## monoclinic ordered BeSiAs1.9375P0.0625 in C2, #5
r²SCANh results
average volume per atom: 18.8 Å^3/atom

## triclinic Mo3In17MnO36 in P1, #1
r2SCAN results
average volume per atom: 12.2 Å^3/atom

## ScMgGa2 in P4/mmm
r2SCAN results
average volume per atom: 17.9 Å^3/atom

## cubic Ni12Co17 in I-43m, #217
r2SCAN results
average volume per atom: 10.8 Å^3/atom

## tetragonal CoFe2Si in P4/nmm, #129
r2SCAN results
average volume per atom: 10.9 Å^3/atom

## La2TaN3 in Immm
r2SCAN results
average volume per atom: 16.3 Å^3/atom

## monoclinic Cr5AgS8 in P21/m, #11
r2SCAN results
average volume per atom: 18.2 Å^3/atom

## rhombohedral Cu4KAs2 in R-3m, #166
r2SCAN results
average volume per atom: 17.8 Å^3/atom